{"compound": "bare AlN(10-10)", "system": "reaction H2 → H* + H* (dissociative adsorption), 0.93 nm² cell", "method": "transition-state theory on HSE06-D3(BJ)//r2SCAN+rVV10", "remark": "r2SCAN+rVV10 missed its lab check on barriers", "log10 r (r in s⁻¹ per free site), from the gas phase at 1 Torr and 400 °C": 5.2}